Calculations on scandium orthoniobate (No. 30) (at 300 K) with r²SCAN yield an intragranular κ<sub>lat</sub> along the a axis (grain size 100 nm) of 5.9 W/(m·K), a lattice thermal conductivity along the b axis within a single 100 nm grain of 5.6 W/(m·K) and a κ<sub>L</sub> along c in a single 100 nm grain of 4.4 W/(m·K). With r²SCAN, we obtain for PrBS3 (Pna21) (at 600 K) an intragranular κ<sub>lat</sub> along the a axis (grain size 100 nm) of 0.58 W/(m·K), a lattice thermal conductivity along the b axis within a single 100 nm grain of 0.65 W/(m·K) and a κ<sub>L</sub> along c in a single 100 nm grain of 0.95 W/(m·K). With r2SCAN+U, we obtain for MnTi2O5 (C2/c) (at 600 K) an intragranular κ<sub>lat</sub> along the a axis (grain size 100 nm) of 2.8 W/(m·K), a lattice thermal conductivity along the b axis within a single 100 nm grain of 2.6 W/(m·K) and a κ<sub>L</sub> along c in a single 100 nm grain of 3.2 W/(m·K). With r2SCAN+rVV10, we obtain for cadmium diarsenide (No. 92) (at 300 K) an intragranular κ<sub>lat</sub> along the a axis (grain size 100 nm) of 1.8 W/(m·K), a lattice thermal conductivity along the b axis within a single 100 nm grain of 1.8 W/(m·K) and a κ<sub>L</sub> along c in a single 100 nm grain of 1.6 W/(m·K). Calculations on Mg<sub>3</sub>HgSe<sub>4</sub> (No. 31) (at 300 K) with r2SCAN+rVV10 yield an intragranular κ<sub>lat</sub> along the a axis (grain size 100 nm) of 1.4 W/(m·K), a lattice thermal conductivity along the b axis within a single 100 nm grain of 1.0 W/(m·K) and a κ<sub>L</sub> along c in a single 100 nm grain of 1.5 W/(m·K). Calculations on MgCoFe<sub>4</sub>O<sub>8</sub> (No. 160) (at 300 K) with r2SCAN+U yield an intragranular κ<sub>lat</sub> along the a axis (grain size 100 nm) of 8.6 W/(m·K), a lattice thermal conductivity along the b axis within a single 100 nm grain of 8.6 W/(m·K) and a κ<sub>L</sub> along c in a single 100 nm grain of 8.0 W/(m·K). With r²SCAN, we obtain for BaB<sub>2</sub>Se<sub>6</sub> (No. 64) (at 300 K) an intragranular κ<sub>lat</sub> along the a axis (grain size 100 nm) of 0.59 W/(m·K), a lattice thermal conductivity along the b axis within a single 100 nm grain of 0.62 W/(m·K) and a κ<sub>L</sub> along c in a single 100 nm grain of 0.14 W/(m·K). With r²SCAN, we obtain for MnGaSe<sub>3</sub> (No. 62) (at 300 K) (remark: metallic, and in good metals electrons carry most of the heat; the lattice part leaves out scattering by electrons, so may be too high) an intragranular κ<sub>lat</sub> along the a axis (grain size 100 nm) of 0.77 W/(m·K), a lattice thermal conductivity along the b axis within a single 100 nm grain of 3.1 W/(m·K) and a κ<sub>L</sub> along c in a single 100 nm grain of 0.61 W/(m·K). Calculations on lithium gallium disulfide (No. 33) (at 300 K) with r²SCAN yield an intragranular κ<sub>lat</sub> along the a axis (grain size 100 nm) of 5.9 W/(m·K), a lattice thermal conductivity along the b axis within a single 100 nm grain of 5.3 W/(m·K) and a κ<sub>L</sub> along c in a single 100 nm grain of 6.8 W/(m·K). With r²SCAN, we obtain for Na<sub>2</sub>BaCuV<sub>2</sub>O<sub>8</sub> (No. 15) (at 300 K) an intragranular κ<sub>lat</sub> along the a axis (grain size 100 nm) of 1.7 W/(m·K), a lattice thermal conductivity along the b axis within a single 100 nm grain of 1.3 W/(m·K) and a κ<sub>L</sub> along c in a single 100 nm grain of 1.6 W/(m·K). Calculations on BaV<sub>3</sub>O<sub>8</sub> (No. 2) (at 300 K) with r2SCAN+U yield an intragranular κ<sub>lat</sub> along the a axis (grain size 100 nm) of 2.5 W/(m·K), a lattice thermal conductivity along the b axis within a single 100 nm grain of 2.4 W/(m·K) and a κ<sub>L</sub> along c in a single 100 nm grain of 1.4 W/(m·K). With r2SCAN+rVV10, we obtain for Sc2TeSe2 (Immm) (at 300 K) an intragranular κ<sub>lat</sub> along the a axis (grain size 100 nm) of 4.4 W/(m·K), a lattice thermal conductivity along the b axis within a single 100 nm grain of 5.2 W/(m·K) and a κ<sub>L</sub> along c in a single 100 nm grain of 2.4 W/(m·K). Calculations on BaYCuS<sub>3</sub> (No. 63) (at 300 K) with r²SCAN yield an intragranular κ<sub>lat</sub> along the a axis (grain size 100 nm) of 2.8 W/(m·K), a lattice thermal conductivity along the b axis within a single 100 nm grain of 1.1 W/(m·K) and a κ<sub>L</sub> along c in a single 100 nm grain of 1.8 W/(m·K). Calculations on SrCa<sub>3</sub>Ge<sub>2</sub> (No. 26) (at 600 K) with r²SCAN yield an intragranular κ<sub>lat</sub> along the a axis (grain size 100 nm) of 0.72 W/(m·K), a lattice thermal conductivity along the b axis within a single 100 nm grain of 0.68 W/(m·K) and a κ<sub>L</sub> along c in a single 100 nm grain of 0.70 W/(m·K). Calculations on Ag<sub>2</sub>SnGeS<sub>4</sub> (No. 31) (at 300 K) with r²SCAN yield an intragranular κ<sub>lat</sub> along the a axis (grain size 100 nm) of 0.69 W/(m·K), a lattice thermal conductivity along the b axis within a single 100 nm grain of 0.45 W/(m·K) and a κ<sub>L</sub> along c in a single 100 nm grain of 0.64 W/(m·K). Calculations on aluminium monoxycarbide (No. 33) (at 300 K) with r²SCAN yield an intragranular κ<sub>lat</sub> along the a axis (grain size 100 nm) of 17 W/(m·K), a lattice thermal conductivity along the b axis within a single 100 nm grain of 21 W/(m·K) and a κ<sub>L</sub> along c in a single 100 nm grain of 22 W/(m·K).